First-principles data

Formula & Space group & Case & Theory & Remark & Result \\
\hline
tetragonal In$_{8}$Al & I4/mmm & - & rev-vdW-DF2 & doubtful & density of states within about 0.2 eV of the Fermi level 0.489 states/eV per atom \\
tetragonal HfNb$_{2}$Cu & P4/mmm & fixed HfZr$_{2}$Cu cell & WC & - & density of states within about 0.2 eV of the Fermi level 1.150 states/eV per atom; mean Fermi velocity 2.944 10⁵ m/s \\
orthorhombic AgCuCoSn & Pmmm & - & PBEsol & - & density of states within about 0.2 eV of the Fermi level 0.642 states/eV per atom; mean Fermi velocity 3.682 10⁵ m/s \\
cubic Ca$_{2}$WInO$_{6}$ & Fm$\bar{3}$m & - & LDA (VWN) & doubtful: the average over energy may be far from the value at the Fermi level itself, and can even change the other way & density of states within about 0.2 eV of the Fermi level 0.707 states/eV per atom \\
rhombohedral ordered BaGa$_{0.5}$Al$_{0.5}$ & R3m & - & HSE06 & doubtful & density of states within about 0.2 eV of the Fermi level 0.348 states/eV per atom; mean Fermi velocity 3.738 10⁵ m/s \\
Hf2Ti2Al3 & P6/mmm & +1.5% uniaxial strain along [1-100] & AM05 & - & density of states within about 0.2 eV of the Fermi level 0.504 states/eV per atom \\
cubic TiCu$_{3}$ & Fm$\bar{3}$m & - & rSCAN & - & density of states within about 0.2 eV of the Fermi level 0.725 states/eV per atom; mean Fermi velocity 3.442 10⁵ m/s \\
tetragonal ordered LuW$_{0.5}$Mo$_{0.5}$ & P4mm & biaxial ε$_{∥}$ = -3%, (100) plane & LAK & - & density of states within about 0.2 eV of the Fermi level 0.667 states/eV per atom; mean Fermi velocity 3.827 10⁵ m/s \\
orthorhombic Nb$_{2}$PtPd$_{3}$ & Pmm2 & biaxial ε$_{∥}$ = +0.75%, (100) plane & r2SCAN-L & - & density of states within about 0.2 eV of the Fermi level 0.624 states/eV per atom \\
tetragonal PtAl$_{4}$Pb & P4/mmm & - & r2SCAN & - & density of states within about 0.2 eV of the Fermi level 0.231 states/eV per atom \\
orthorhombic Fe$_{2}$Ni & Cmcm & - & HSE06 & - & density of states within about 0.2 eV of the Fermi level 0.405 states/eV per atom; spin polarisation near the Fermi level -51.94 %; largest spin moment on one atom 3.169 μB \\
monoclinic MoOBr$_{2}$ & C2/m & - & r2SCAN & - & density of states within about 0.2 eV of the Fermi level 0.385 states/eV per atom \\
trigonal Ir$_{7}$Ni$_{2}$ & P$\bar{3}$1m & fixed Co$_{7}$Ni$_{2}$ cell & r2SCAN+rVV10 & - & density of states within about 0.2 eV of the Fermi level 0.777 states/eV per atom \\
tetragonal HfAgSi$_{2}$ & P4/nmm & - & r2SCAN & - & density of states within about 0.2 eV of the Fermi level 0.383 states/eV per atom; shear modulus (Hill average) 75.41 GPa; Young's modulus (Hill average) 189.4 GPa; elastic constant C11 225.4 GPa; elastic constant C12 114.6 GPa; elastic constant C13 83.43 GPa \\
orthorhombic Sr$_{3}$PtAl$_{2}$InSn$_{2}$ & Amm2 & - & LDA & - & density of states within about 0.2 eV of the Fermi level 0.426 states/eV per atom \\
orthorhombic Zr$_{3}$AlS & Cmcm & - & HSEsol & - & density of states within about 0.2 eV of the Fermi level 0.475 states/eV per atom \\
rhombohedral CuAu$_{2}$Sn$_{4}$ & R$\bar{3}$m & - & r2SCAN & - & density of states within about 0.2 eV of the Fermi level 0.389 states/eV per atom \\
rhombohedral Ag$_{4}$Al & R$\bar{3}$m & fixed Ag$_{4}$Sn cell & PBEsol & - & density of states within about 0.2 eV of the Fermi level 0.299 states/eV per atom \\
rhombohedral Co$_{2}$PtAl$_{4}$ & R$\bar{3}$m & - & WC & - & density of states within about 0.2 eV of the Fermi level 0.386 states/eV per atom \\
NaInAs & C2/m & - & LDA & - & density of states within about 0.2 eV of the Fermi level 0.103 states/eV per atom \\
Pt & R-3m & - & PBEsol & - & density of states within about 0.2 eV of the Fermi level 1.831 states/eV per atom; mean Fermi velocity 3.523 10⁵ m/s \\
cubic PbSnBi$_{2}$ & Fm$\bar{3}$m & - & PBEsol+D3 & - & density of states within about 0.2 eV of the Fermi level 0.658 states/eV per atom; mean Fermi velocity 10.33 10⁵ m/s \\
cubic V$_{4}$N & Pm$\bar{3}$m & - & LDA & - & density of states within about 0.2 eV of the Fermi level 1.211 states/eV per atom; elastic constant C11 323.7 GPa; elastic constant C12 227.8 GPa; elastic constant C44 -13.70 GPa \\
SrNiPb3 & I4mm & on the lattice of SrNiGe3 & PBEsol & - & density of states within about 0.2 eV of the Fermi level 0.231 states/eV per atom \\
cubic HfFe$_{4}$Cu & F$\bar{4}$3m & - & LAK & - & density of states within about 0.2 eV of the Fermi level 0.419 states/eV per atom; spin polarisation near the Fermi level -19.06 %; largest spin moment on one atom 2.613 μB \\
MoZrVTe6 & Cm & - & HSE06 & - & density of states within about 0.2 eV of the Fermi level 0.240 states/eV per atom \\
tetragonal CrPd$_{3}$ & I4/mmm & (001) in-plane biaxial strain of -2.4%, no out-of-plane cell relaxation & rMS-RPBEl & - & density of states within about 0.2 eV of the Fermi level 1.137 states/eV per atom; spin polarisation near the Fermi level 53.16 %; largest spin moment on one atom 3.162 μB \\
hexagonal Pt$_{2}$Si$_{3}$ & P6$_{3}$/mmc & under uniaxial strain of -0.5% in the [11$\bar{2}$0] direction & AM05 & - & density of states within about 0.2 eV of the Fermi level 0.293 states/eV per atom \\
Y2Au3Si & Pmm2 & +1.5% biaxial strain in the (100) plane & MS-PBEl & - & density of states within about 0.2 eV of the Fermi level 0.432 states/eV per atom \\
ZrMoCN & P3m1 & - & r2SCAN-L & - & density of states within about 0.2 eV of the Fermi level 0.416 states/eV per atom \\
rhombohedral Mn$_{2}$CrSiS$_{6}$ & R3 & fixed Mn$_{2}$CrGeS$_{6}$ cell & r2SCAN & - & density of states within about 0.2 eV of the Fermi level 0.289 states/eV per atom; spin polarisation near the Fermi level 97.88 %; largest spin moment on one atom 4.231 μB \\
Ta3B4 & Immm & +1.2% biaxial strain in the (001) plane & SCAN+rVV10 & - & density of states within about 0.2 eV of the Fermi level 0.262 states/eV per atom; energy relative to the unstrained cell 5.829 meV/atom; mean in-plane stress, positive in tension 7.451 GPa \\